## ZnIn3AsS4 in P1
HISS results
remark: without LO-TO splitting
top optical phonon: 339 cm-1

## InCr2B2 in Cmmm, orthorhombic, [010] axis strained uniaxially by +3%
PBEsol+DMFT results
largest lasting moment of a d shell in the paramagnet: 0.394 μB
largest instantaneous moment of a d shell: 1.968 μB
mass enhancement of the quasiparticles: 1.395